We ran r²SCAN+D3(BJ)-ATM on Ti substituting for Zr in HfZr2B6 (P6/mmm) (1 in 12) and found that its D(E) averaged from about 0.4 eV below to about 0.4 eV above E_F is 0.096 states/eV per atom.
We ran GGA-PBEsol on triclinic SrAg3Ga9 (P-1, #2) and found that its D(E) averaged from about 0.4 eV below to about 0.4 eV above E_F is 0.344 states/eV per atom.
When substitutional Si on the Ge site in trigonal Sc3ZnAl3Ge2 (P31m, #157) (1/6 substitution) is calculated with SCAN+rVV10, the D(E) averaged from about 0.4 eV below to about 0.4 eV above E_F is 0.444 states/eV per atom.
We ran r²SCAN+rVV10 on orthorhombic Ba3Ir4Ge16 (Fmmm, #69) and found that its D(E) averaged from about 0.4 eV below to about 0.4 eV above E_F is 0.422 states/eV per atom.
When trigonal SrMgCu2Si2 (P-3m1, #164) is calculated with BLYP, the D(E) averaged from about 0.4 eV below to about 0.4 eV above E_F is 0.401 states/eV per atom.
We ran LDA on B2 IrAl and found that its D(E) averaged from about 0.4 eV below to about 0.4 eV above E_F is 0.369 states/eV per atom.
We ran WC on substitutional Cu on the Ga site in orthorhombic BaAu2GaGe (Cmme, #67) (1/6 substitution) and found that its D(E) averaged from about 0.4 eV below to about 0.4 eV above E_F is 0.495 states/eV per atom.
We ran MS1 on orthorhombic Sr2CuNi3Sb4 (C222, #21) and found that its D(E) averaged from about 0.4 eV below to about 0.4 eV above E_F is 0.469 states/eV per atom.
When substitutional Lu on the Y site in hexagonal Y3Ge5 (P-62c, #190) (1/12 substitution) is calculated with optB88-vdW, the D(E) averaged from about 0.4 eV below to about 0.4 eV above E_F is 0.315 states/eV per atom.
When tetragonal MnSn2 (I4/mcm, #140) is calculated with HSE, the D(E) averaged from about 0.4 eV below to about 0.4 eV above E_F is 0.423 states/eV per atom, the spin polarisation of the electronic states near the Fermi level is -21.19 % and the largest on-site spin moment is 4.105 μ_B. Experiment gives MnSn2 (I4/mcm) an ordered moment of 2.33 μB (tetragonal, for Mn, 4.2 K).
When substitutional Cd on the Mg site (13-fold site) in anticotunnite Mg2Si (1/32 substitution) is calculated with vdW-DF2, the D(E) averaged from about 0.4 eV below to about 0.4 eV above E_F is 0.226 states/eV per atom.
When rhombohedral Ta3Fe8Sn (R3m, #160) is calculated with MS-PBEl, the D(E) averaged from about 0.4 eV below to about 0.4 eV above E_F is 0.727 states/eV per atom, the spin polarisation of the electronic states near the Fermi level is -23.89 % and the largest on-site spin moment is 1.866 μ_B.
When Pd6Se7Cl (Pm) (close pair) is calculated with r²SCAN, the D(E) averaged from about 0.4 eV below to about 0.4 eV above E_F is 0.560 states/eV per atom and the pairwise interaction energy ΔE_int (positive = repulsive) is 0.074 eV.
We ran LDA on a neutral Ga vacancy in triclinic La8AgGa2 (P-1, #2) (supercell size: 33 atoms) and found that its D(E) averaged from about 0.4 eV below to about 0.4 eV above E_F is 1.121 states/eV per atom.
We ran AM05 on orthorhombic Mo5Sn (Cmmm, #65) and found that its D(E) averaged from about 0.4 eV below to about 0.4 eV above E_F is 0.862 states/eV per atom.
We ran r²SCAN+SOC on Al substituting for Ag in PtAg3 (Pm-3m) (1 in 24) and found that its D(E) averaged from about 0.4 eV below to about 0.4 eV above E_F is 0.260 states/eV per atom.
We ran HSE on substitutional Mo on the Ge site in hexagonal Ni2Ge (P6_3/mmc, #194) (with 8.33% molybdenum) and found that its D(E) averaged from about 0.4 eV below to about 0.4 eV above E_F is 0.381 states/eV per atom.
We ran LDA on substitutional Ti on the Ir site in D019 WIr3 (P6_3/mmc, #194) (1/18 substitution) and found that its D(E) averaged from about 0.4 eV below to about 0.4 eV above E_F is 0.652 states/eV per atom.
We ran r²SCAN+SOC on CrB-type MoB and found that its D(E) averaged from about 0.4 eV below to about 0.4 eV above E_F is 0.412 states/eV per atom.
We ran r²SCAN on TiW (Pmmn) and found that its D(E) averaged from about 0.4 eV below to about 0.4 eV above E_F is 1.122 states/eV per atom.
We ran HSE on substitutional Sn on the Ga site in hexagonal Mg2Cu3Ga (P6_3/mmc, #194) (with 16.7% tin) and found that its D(E) averaged from about 0.4 eV below to about 0.4 eV above E_F is 0.218 states/eV per atom.
When cubic ReAl12 (Im-3, #204) is calculated with LAK, the D(E) averaged from about 0.4 eV below to about 0.4 eV above E_F is 0.212 states/eV per atom.
We ran GGA-PBEsol on Pt7ZnSi2 (I4/mmm) (remark: doubtful: it relaxed to a cell whose proportions differ from the given one's by over 8%) and found that its D(E) averaged from about 0.4 eV below to about 0.4 eV above E_F is 0.414 states/eV per atom.
We ran r²SCAN-L on substitutional Hf on the Ta site (site 2 of 4) in monoclinic ordered Ta0.5Nb0.5As0.125P0.875 (Cm, #8) (1/8 substitution) and found that its D(E) averaged from about 0.4 eV below to about 0.4 eV above E_F is 0.331 states/eV per atom.